Simulation summary

monoclinic O₆RhY₂Zn (P2₁/c) by r²SCAN => C11 260 GPa, C12 158 GPa, C13 122 GPa, C22 311 GPa, C23 156 GPa, C33 242 GPa
orthorhombic Mo₅V₆W (Immm) by r²SCAN => 3d-projected local density of states at the Fermi level per eV per vanadium atom 0.60, 5d-projected local density of states at the Fermi level per eV per tungsten atom 0.48, 4d-projected local density of states at the Fermi level per eV per molybdenum atom 0.45